At the DFT-r2SCAN level, an O atom (bonded to 1 Ga and 3 Zn; 3.80 Å from the defect) at interstitial H (charge +1; as a hydroxyl; nearest metals Zn at 2.5 Å, Ga at 2.5 Å, Zn at 2.5 Å, Ga at 2.7 Å and Zn at 3.0 Å) in low-density a-InGaZnO$_{4}$ (ρ = 5.53 g/cm³) (remark: such values missed their lab check; a learned potential made the glass) shows a nuclear quadrupole coupling constant C_Q of ¹⁷O of -3.46 MHz and an EFG asymmetry parameter η of 0.87.